First-principles data

With r2SCAN on HSE06 geometries, we obtain for a complex of a substitutional In atom and a substitutional In atom in c-elemental silicon (charge -1, spin 1/2, about D3d symmetry, nucleus: Si with 4 Si at 2.33 to 2.36 Å, 3.92 Å from the atom with the most spin, mean of 12 alike) (remark: the isotropic part lacks core polarization) an isotropic ²⁹Si hyperfine coupling a of 0.22 MHz and an axial ²⁹Si hyperfine coupling b (A∥ = a + 2b) of 0.15 MHz.